| compound | space group | functional | net magnetic moment μ [μB/atom] |
|---|---|---|---|
| trigonal NbGaCoO₆ | P321 | r2SCAN+U | 0.0 |
| MgP2 | Cmc21 | DFT (r2SCAN) | 0.0 |
| orthorhombic Y₂O₂CN₂ | Immm | DFT (r2SCAN) | 0.0 |
| tetragonal MnZr₄ | I4/m | DFT (r2SCAN) | 0.0 |
| NiIn2Te4 | R-3m | r2SCAN+rVV10 | 0.0 |
| orthorhombic Rh₂Y₃Ge | Pnma | DFT (r2SCAN) | 0.0 |
| monoclinic Sn₂Al₃F₁₇ | C2/c | DFT (r2SCAN) | 0.0 |
| tetragonal In₃SbS₄ | I4̄2d | r2SCAN+rVV10 | 0.0 |
| orthorhombic ZnCo₅Mg₆ | Imma | DFT-PBEsol | 0.4 |
| tetragonal Be₄ZnTe₅ | I4̄m2 | r2SCAN+rVV10 | 0.0 |
| monoclinic Co₂BaGeO₆ | C2/m | r2SCAN+U | 0.0 |
| tetragonal Be₂Mn₂Ba₂As₂Te₃ | I4̄m2 | r2SCAN+rVV10 | 0.0 |